Task: estimate the r²SCAN+rVV10 result for the reaction BuCN → C5H8N* + H* (by C-H scission, with the H going to the surface's N; BuCN = pentanenitrile) on pristine (100) surface of TiN (A = 1.16 nm² per cell).
Answer: interatomic distance across the newly formed H–N bond in the relaxed product 1.02 Å